Within r2SCAN, the recoil ejection of F from the surface of chlorine-terminated silicon (100)-(2×1) with singly capped dimer atoms and 3.4 × 10¹⁴ cm⁻² of fluorine in place of chlorine (kick along the outward normal to the F atom, which has 1 F-Si bond to the surface and lies 0.42 Å below the highest atom, 1.18 nm² cell at 0 K) (remark: Bader's method divides the host's own bonds unreliably) is found to have a mean Bader charge of the Si bonded to it (before the kick) of 0.83 e.